Compound & Case & Functional & Remark & Overall permeation barrier along the optimal minimum-energy path (MEP) through the glass, referenced to the isolated gas species [eV] & Diffusion energy barrier ΔE_diff (top of the easiest pathway through the glass, with the lowest-energy site as zero) [eV] \\
\hline
a-SiO2 with a low mass density & one H2O molecule, at one cell's bottleneck, in a ring of 7 Si and 7 O atoms, centred 2.38 Å from the nearest atom of the undisturbed glass, closest contact H to O 1.89 Å & rev-vdW-DF2 on r2SCAN+rVV10 geometries & not checked against measurements; the glass is a bond-switching model; one of the path's saddles is unconfirmed, so the barrier may be too low; a lower path may be missing & 0.06 & 0.53 \\